First-principles data

DFT (PBEsol) predicts that YCu3P2 (space group C2/m) has a density of states within about 0.4 eV of the Fermi level of 0.252 states/eV per atom, a shear modulus (Hill average) of 39.34 GPa, a Young's modulus (Hill average) of 105.1 GPa, a Poisson's ratio (Hill average) of 0.336, a longitudinal speed of sound in a polycrystal of 4.926 km/s and a transverse speed of sound in a polycrystal of 2.450 km/s. DFT-LDA predicts that Cu₃Ti₂Ta₂ (space group P3m1) has a density of states within about 0.4 eV of the Fermi level of 1.004 states/eV per atom and an energy of mixing from Ta4Cu3 and Ti4Cu3 in the P6/mmm structure of -5.270 meV/atom. HSE12s gives Au₃PdV₄Ti₈ (space group Cm) a density of states within about 0.4 eV of the Fermi level of 0.586 states/eV per atom. r2SCAN+rVV10 gives CoFeSi (space group P6̄2m) a density of states within about 0.4 eV of the Fermi level of 0.495 states/eV per atom, a spin polarisation near the Fermi level of -58.49 % and a largest spin moment on one atom of 2.601 μB. r2SCAN meta-GGA gives Sr4SiGe3 (space group Pmm2) a density of states within about 0.4 eV of the Fermi level of 0.352 states/eV per atom. r2SCAN meta-GGA predicts that Si substituting for C (site 1 of 2) in Ti5C3P2 (space group R-3m) (1 in 12) has a density of states within about 0.4 eV of the Fermi level of 0.387 states/eV per atom. DFT (PBEsol) predicts that a Rh-on-Fe substitution (Rh_{Fe}) in CuAl2-type FeGe₂ (1 in every 8 substituted) has a density of states within about 0.4 eV of the Fermi level of 0.546 states/eV per atom, a spin polarisation near the Fermi level of -27.50 %, a net spin moment of the cell of 7.136 μB and a largest spin moment on one atom of 1.477 μB. HSE06 hybrid DFT gives Ge substituting for Sn in Ga2SnBi2 (space group I4/mmm) (1 in 5) a density of states within about 0.4 eV of the Fermi level of 0.471 states/eV per atom. rev-vdW-DF2 gives WNbS₄ (space group R3m) a density of states within about 0.4 eV of the Fermi level of 0.366 states/eV per atom. HISS gives Ga₆Co₅Fe (space group Immm) a density of states within about 0.4 eV of the Fermi level of 0.136 states/eV per atom. HISS predicts that a neutral H interstitial in Nb5Ge2Sb (space group I4/mcm) (32-atom cell) has a density of states within about 0.4 eV of the Fermi level of 0.420 states/eV per atom. HSE06 hybrid DFT predicts that Ga₃Sr₂ (space group Cmcm) has a density of states within about 0.4 eV of the Fermi level of 0.457 states/eV per atom.